| Compound | Space group | System | Theory | Remark | Result |
|---|---|---|---|---|---|
| tetragonal AgBa2SbO6 | I4/m | - | r2SCAN meta-GGA | - | lowest optical phonon at the zone centre (negative if imaginary) 92.38 cm⁻¹ |
| cubic AlNiCrTi | F-43m | under uniaxial strain of -2.4% in the [001] direction | DFT (PBEsol) | - | density of states within about 0.2 eV of the Fermi level 1.421 states/eV per atom; mean Fermi velocity 1.241 10⁵ m/s; spin polarisation near the Fermi level -75.86 %; largest spin moment on one atom 1.046 μB; energy relative to the unstrained cell 1.990 meV/atom; uniaxial stress, positive in tension -2.651 GPa |
| NbVB2 | Pmc21 | - | DFT (PBEsol) | - | calculated band gap 0.0 eV |
| Al4SeS5 | Cm | - | PBEsol+D3 | doubtful | mean electron mass 0.40 m_e |
| monoclinic SnZnSSe | Cm | - | r2SCAN meta-GGA | - | shear modulus (Hill average) 7.00 GPa; Young's modulus (Hill average) 16.34 GPa; Poisson's ratio (Hill average) 0.167; longitudinal speed of sound in a polycrystal 2.056 km/s; transverse speed of sound in a polycrystal 1.300 km/s |
| tetragonal IrMn2Ge | P4/mmm | - | MS-B86bl | - | volume 14 Å³/atom |
| Pb2SiGe2 | Cm | - | r2SCAN meta-GGA | - | volume 29 Å³/atom |
| Rb2ThAu2Te4 | C2/m | - | PET-MAD-S 1.6 (machine-learned potential) | - | volume 37 Å³/atom |
| orthorhombic Al2Zn4Ba2SiGe | Amm2 | under uniaxial strain of -2.25% in the [001] direction | r2SCAN+SOC | - | volume 22 Å³/atom |
| monoclinic PbCa2SrTe2Se2 | P2/m | - | r2SCAN meta-GGA | doubtful | mean electron mass 0.32 m_e |
| HgHI | P1 | - | r2SCAN50 | - | calculated band gap 4.6 eV |
| orthorhombic SnGaZn | Fmmm | - | PET-OMat-S (machine-learned potential) | doubtful: it relaxed to a cell whose proportions differ from the given one's by over 8% | bulk modulus 53 GPa |
| Zr3Ti6CN2 | C2/m | +2.4% biaxial strain in the (001) plane, other dimensions held | PET-MAD-S 1.6 (machine-learned potential) | without LO-TO splitting | top optical phonon 600 cm-1 |
| tetragonal AlInMg5 | P4/mmm | - | SevenNet-0 (machine-learned potential) | - | volume 24 Å³/atom |
| tetragonal AlScBeSe4 | I-4 | - | r2SCAN meta-GGA | - | mean electron mass 0.95 m_e |
| tetragonal InNiCoHf | I-4m2 | - | HSE06 hybrid DFT | - | net moment 0.5 μB/atom |